{"formula": "O vacancy with added N near the amorphous HfO2/amorphous InGa3Zn2O8 interface", "case": "1.0 Å from interface 1 on the amorphous HfO2 side", "xc": "hybrid DFT (HSE06)", "remark": "one site in one model; includes a wider rearrangement of the stack; not checked against measurements", "nitrogen binding energy (positive when bound, relative to the free atom) for a charge-conserving reaction at q = +1 [eV]": 4.51}
{"formula": "O vacancy with added N near the amorphous Al2O3/amorphous InGa3Zn2O8 interface", "case": "0.7 Å from interface 1 on the amorphous Al2O3 side", "xc": "DFT (r2SCAN)", "remark": "one site in one model; a lower structure may be missing; not checked against measurements", "binding energy with respect to atomic N (positive = exothermic binding) at E_F = E_C of amorphous InGa3Zn2O8 [eV]": 4.01}
{"formula": "O vacancy with added N near the amorphous SiO2/amorphous InGaZnO4 interface", "case": "1.3 Å from interface 1 on the amorphous InGaZnO4 side", "xc": "hybrid DFT (HSE06)", "remark": "one site in one model; a lower structure may be missing; not checked against measurements", "binding energy with respect to atomic N (positive = exothermic binding) at E_F = E_C of amorphous InGaZnO4 [eV]": 4.08}
{"formula": "O vacancy with added N near the amorphous Al2O3/amorphous InGaZnO4 interface", "case": "0.2 Å from interface 1 on the amorphous InGaZnO4 side", "xc": "DFT (r2SCAN)", "remark": "one site in one model; a lower structure may be missing; includes a wider rearrangement of the stack; not checked against measurements", "nitrogen binding energy (positive when bound, relative to the free atom) for a charge-conserving reaction at q = +2 [eV]": 2.93, "binding energy of N relative to a free N atom (positive if bound), Fermi level at the VBM of amorphous InGaZnO4 [eV]": 4.77, "binding energy of N relative to a free N atom (positive if bound), Fermi level at midgap of amorphous InGaZnO4 [eV]": 3.26}
{"formula": "an O vacancy with added N near the interface of amorphous Al2O3 on amorphous In3GaZn2O8", "case": "6.7 Å into the amorphous In3GaZn2O8 from interface 2", "xc": "DFT (r2SCAN)", "remark": "one site in one model; not checked against measurements", "nitrogen binding energy (positive when bound, relative to the free atom) for a charge-conserving reaction at q = 0 [eV]": 3.03}
{"formula": "an O vacancy with added N near the interface of amorphous HfO2 on amorphous In3GaZn2O8", "case": "6.4 Å into the amorphous In3GaZn2O8 from interface 1", "xc": "DFT (r2SCAN)", "remark": "one site in one model; a lower structure may be missing; not checked against measurements", "binding energy with respect to atomic N (positive = exothermic binding) at E_F = E_C of amorphous In3GaZn2O8 [eV]": 2.51}
{"formula": "an O vacancy with added N near the interface of amorphous HfO2 on amorphous InGaZn4O7", "case": "0.9 Å into the amorphous InGaZn4O7 from interface 2", "xc": "HISS", "remark": "one site in one model; a nearby site is lower; a lower state of another sort isn't counted; a lower structure may be missing; includes a wider rearrangement of the stack; not checked against measurements", "nitrogen binding energy (positive when bound, relative to the free atom) for a charge-conserving reaction at q = +2 [eV]": 5.16, "binding energy of N relative to a free N atom (positive if bound), Fermi level at the VBM of amorphous InGaZn4O7 [eV]": 10.64, "binding energy of N relative to a free N atom (positive if bound), Fermi level at midgap of amorphous InGaZn4O7 [eV]": 7.25}
{"formula": "O vacancy with added N near the amorphous Al2O3/amorphous InGaZn4O7 interface", "case": "0.4 Å from interface 2 on the amorphous Al2O3 side", "xc": "DFT (r2SCAN)", "remark": "one site in one model; not checked against measurements", "nitrogen binding energy (positive when bound, relative to the free atom) for a charge-conserving reaction at q = +1 [eV]": 4.40, "nitrogen binding energy (positive when bound, relative to the free atom) for a charge-conserving reaction at q = 0 [eV]": 5.37}